[r2SCAN] HfTi7Si8 (Cm): a = 10.05 angstrom, b lattice parameter = 7.304 angstrom, unit cell dimension c = 6.563 angstrom, density = 5.088 g/cm³, average nearest-neighbour interatomic distance = 2.483 angstrom, cell angle beta (conventional cell) = 90.29 degrees